First-principles data

crystal, symmetry, system, method, theoretical band gap [eV]
cubic TaTcIrAl(110) slab, "F-43m, #216", 10.9 Å film, HSE06, 0.00
monoclinic AlNbO4(010) slab, "C2/c, #15", 10.1 Å film, HSEsol, 4.44
hexagonal Zr4SnC2Sb, "P-6m2, #187", -, LDA, 0.00
Au2Cu2SnBi, I4mm, "(100) surface, 6.3 Å film", HSE06, 0.00